DFT results

LAK on r2SCAN+rVV10 geometries predicts that I-substituted 2H-MoTe2 (P63/mmc, 2.08% of Te replaced, N_I = 5.4×10²⁰ cm⁻³) (ordered uncharged dopants in a bulk layered crystal, r2SCAN+rVV10-optimized lattice of the undoped material, spin-orbit effects ignored) (remark: the same calculation in HSE06 missed its lab check) has a calculated Eg(charged) − Eg(neutral) for the undoped host with as many extra electrons in jellium of 0.001 eV.

r2SCAN+rVV10 gives a polar o-phase (Pca21) ZrO2 (101) film with 8 layers of metal ions and vacuum on both sides (polar direction c, strained +1.5% along both in-plane directions, no surface passivation) (remark: not checked against measurements; it may have no barrier to the lower form; only metastable) a layer-resolved ECoN, cation layer 6 from the positive (P+) polar surface of 6.9.

LAK on r2SCAN geometries gives a Ga atom (bonded to 4 O; 3.44 Å from the defect) at interstitial H (charge -1; as a hydroxyl; nearest metals Ga at 2.3 Å, Zn at 2.4 Å, In at 3.0 Å, Ga at 3.1 Å and In at 3.1 Å) in amorphous In-Ga-Zn-O (In:Ga:Zn = 1:1:2) (remark: such values missed their lab check; a learned potential made the glass; it may ionize in a larger cell; metals trap two of the electrons, and in HSE06 such forms are almost never as stable as charge +1) a gallium-71 quadrupolar coupling C_Q of 13.9 MHz.

rev-vdW-DF2 predicts that an ordered monolayer of the phosphonic acid C6H2F5O3P (R-PO(OH)2 → RPO3H* + ½ H2, R = pentafluorophenyl) on bare Ir(111) (3.14 molecules per nm², 2 per cell) (remark: not checked against measurements; a thicker slab probably binds a little more strongly) has a ΔE_rxn per molecule (vs uncoated surface + gas, negative if favourable) of -1.60 eV and a monolayer formation energy per unit area from the uncoated surface and the gas (negative if favourable) of -5.0 eV/nm².

harmonic transition-state theory on rev-vdW-DF2 gives the reaction IrCl(CO)3* → Ir(CO)3* + Cl* on Al/Ir-terminated IrAl(110) precovered with 15.6 Ir per nm² (1.02 nm² cell) (remark: this method missed its lab check on clean surfaces' barriers; it may split as it lands; may be too fast, as any rise to the separated fragments isn't counted) a log10 k_fwd (s⁻¹) at 200 °C of 11.4, a log10 k_fwd (s⁻¹) at 300 °C of 11.6 and a log10 k_fwd (s⁻¹) at 400 °C of 11.8.

RPBE on rescaled r2SCAN geometries gives I at a vacancy trap on the Ti sublattice of titanium disilicide (No. 70) (remark: not checked against measurements; the small cell strains the interstitial, raising its energy) a log₁₀(N_vac/N_host) for a trapped I fraction of 0.5 at T = 100 °C of -34.3, a log₁₀(N_vac/N_host) for a trapped I fraction of 0.5 at T = 400 °C of -19.4 and a log₁₀(N_vac/N_host) for a trapped I fraction of 0.5 at T = 800 °C of -12.5.

RPBE//rev-vdW-DF2 gives Si3H8* on Co–Si-terminated CoSi(100) with 1.9 preadsorbed Cp groups per nm² (A = 1.56 nm²) (remark: the same calculation in rev-vdW-DF2 missed its lab check on clean surfaces; an adsorbate has partly split; an adsorbed state may be short-lived; it may split as it lands) an adsorption energy (negative values indicate binding) of -1.34 eV.

RPBE on r2SCAN geometries gives Ni migration by the vacancy mechanism in RhAl (Pm-3m) (on Rh's site, paired with a vacancy of Rh, rich limits set by the pure elements or spontaneous vacancies, ignoring other compounds) (remark: the same calculation in r2SCAN missed its lab check; an upper bound; diffusion in real samples may be far faster) an Ea for diffusion, equilibrium cv, Rh-rich of 4.63 eV and an Ea for diffusion, equilibrium cv, Al-rich of 3.05 eV.

r²SCAN predicts that MgZnO2(Pmc21):Al_Mg 6.25%, 1.3×10²¹ cm⁻³ (ordered alloy, periodically repeated neutral dopants, lattice constants fixed at the undoped r2SCAN values, no SOC) (remark: not checked against measurements) has a ratio of doped to pristine band group velocity at the Fermi level, with supercell folding corrected for of 1, a retained spectral weight (unfolded band, Fermi surface) of 98 %, a relative Al weight in the band's Fermi-surface states of 1.0 % and a Fermi-surface band character from the original atom on the dopant site, before substitution of 0.6 %.

r²SCAN predicts that an extra F atom in amorphous W4N (mean over cells, without zero-point energy) (remark: not checked against measurements; an unconverged hop may be higher; a cell of the glass isn't fully settled; the settled glass's own saddles weren't calculated, which makes the barrier unsure; for H in metallic glasses such barriers are mostly above the measured ones; a learned potential made the glass) has a permeation activation energy (per atom, referenced to gas-phase F2) of 0.09 eV.

HSE06-D3(BJ)//r2SCAN+rVV10 gives the reaction Zn(OH)2* → Zn vacancy + Zn(OH)2(g) at a top Zn atom (originally bonded to 4 Cl) on δ-ZnCl2(100) surface (cell area 1.82 nm²) (remark: not checked against measurements; a state may be metastable) an energy to desorb the etch product of 3.63 eV.

DD-PBE0 on HSE06 geometries gives the Li_Al-Hf_Al complex in w-aluminum nitride (charge 0, spin 1/2, about C1 symmetry, nucleus: Al with 4 N at 1.87 to 1.89 Å, 1.89 Å from the atom with the most spin, the lower in isotropic coupling's size of 2 such) an integrated spin magnetization in the atom's Voronoi volume of -0.001 electrons.